DFT results

BEEF-vdW, on RPBE's structures predicts that a Ni2 Si3(0001) slab [P6_3/mmc] (slab: large) has an E_ads(S) from BEEF-vdW of -1.36 eV.
BEEF-vdW, on RPBE's structures gives a L12 Cu3Au(111) slab an E_ads(S) from BEEF-vdW of -1.14 eV.
BEEF-vdW, on RPBE's structures predicts that the (010) surface of La2Al3Si [Pmm2] (slab: large) has an E_ads(S) from BEEF-vdW of -3.80 eV.
BEEF-vdW, on RPBE's structures gives a L12 PdCu3(111) slab an E_ads(S) from BEEF-vdW of -1.26 eV.
BEEF-vdW, on RPBE's structures predicts that the (100) surface of LiCu6Al3 [P21/m] has an E_ads(S) from BEEF-vdW of -1.81 eV.